Calculated properties

r²SCAN run on Nb4CuInC2 in P-6m2 finished: shear modulus = 97.6 GPa, Young's modulus = 248 GPa, Poisson ratio = 0.27, density = 8.03 g/cm³, hydrostatic bulk modulus = 182 GPa, universal anisotropy index = 0.03